First-principles data

[GGA-PBEsol] TaVWRu (No. 99), uniaxial strain ε = -1.5% along [110]: DOS near E_F (about ±0.2 eV) = 0.517 states/eV per atom, mean carrier speed at the Fermi energy = 3.372 10⁵ m/s, strain energy = 2.942 meV/atom, uniaxial stress (+ tensile, − compressive) = -4.133 GPa
[r²SCAN] La2RhGa (No. 123): average volume per atom = 24.8 Å^3/atom
[r²SCAN] Rb2AgCl7 (No. 139): conduction-band effective mass = 0.47 m_0
[GGA-PBEsol] KMgN3O6 (R3) (remark: without LO-TO splitting): highest phonon wavenumber at q = 0 (without LO–TO splitting) = 1382 cm-1